Calculated properties

m-ZrO$_{2}$($\bar{1}$11) fluorinated to 18.0 F per nm², reaction Zr(CH3)* + 3 F* → Zr vacancy + ZrF3(CH3)(g) at a top Zr atom (originally bonded to 6 F; already out on the surface, 6.4 Å from its lattice site), reconstructed surface, 1.33 nm² cell by r²SCAN+rVV10 (remark: not checked against measurements; includes a rearrangement of the surface; the surface has many rebuilt forms, and lower ones may exist; the surface is metastable, as it has a lower form) -> desorption energy (E$_{des}$) of the etch product 2.56 eV
YF$_{3}$(010) surface, reaction Y(Me2amd)3* → Y vacancy + Y(Me2amd)3(g) (Me2amd = N,N'-dimethylacetamidinate) at a top Y atom (originally bonded to 8 F), A = 1.66 nm² per surface cell by ωB97M-V//r²SCAN+rVV10 (remark: not checked against measurements; a state may be metastable) -> desorption energy (E$_{des}$) of the etch product 3.74 eV
5-fold site on the GaF$_{3}$(01$\bar{1}$2) surface, reaction Ga(SCH3)2* + F* → Ga vacancy + GaF(SCH3)2(g) at a top Ga atom (originally bonded to 5 F), A = 2.01 nm² per surface cell by ωB97M-V//r²SCAN+rVV10 (remark: not checked against measurements; a state may be metastable) -> desorption energy (E$_{des}$) of the etch product 4.45 eV
α-PdCl$_{2}$, (110) surface, reaction Pd(CF3COO)* + Cl* → Pd vacancy + PdCl(CF3COO)(g) at a top Pd atom (originally bonded to 4 Cl), A = 1.55 nm² per surface cell by rev-vdW-DF2//r²SCAN+rVV10 (remark: not checked against measurements) -> desorption energy (E$_{des}$) of the etch product 4.15 eV
NiCl$_{2}$(10$\bar{1}$4) plus one NiCl$_{2}$ unit, reaction Ni(C2H5)2* → Ni(C2H5)2(g) at the added Ni atom (originally bonded to 4 Cl), A = 1.44 nm² per surface cell by r²SCAN+rVV10 (remark: not checked against measurements) -> desorption energy (E$_{des}$) of the etch product 1.56 eV
CuCl2(001), reaction Cu(SCH3)* + Cl* → Cu vacancy + CuCl(SCH3)(g) at a top Cu atom (originally bonded to 4 Cl), 1.67 nm² cell by r²SCAN+rVV10 (remark: not checked against measurements; a lower magnetic state may exist) -> desorption energy (E$_{des}$) of the etch product 3.61 eV
bare CuO(111), reaction CuCl2(PMe3)* + 2 H* (on O) → Cu vacancy holding 2 H + CuCl2(PMe3)(g) at a top Cu atom (originally bonded to 3 O), 1.39 nm² cell by rev-vdW-DF2//r²SCAN+rVV10 (remark: not checked against measurements; a state may be metastable; another spin state is close in energy; its electronic state is in doubt; r2SCAN+rVV10 distorts this crystal's cell) -> desorption energy (E$_{des}$) of the etch product 2.29 eV
β-ZrF$_{4}$ ($\bar{1}$11) surface, reaction Zr(NMe2)4* → Zr vacancy + Zr(NMe2)4(g) at a top Zr atom (originally bonded to 6 F), A = 1.80 nm² per surface cell by RPBE//r²SCAN+rVV10 (remark: not checked against measurements; a state may be metastable) -> desorption energy (E$_{des}$) of the etch product -0.47 eV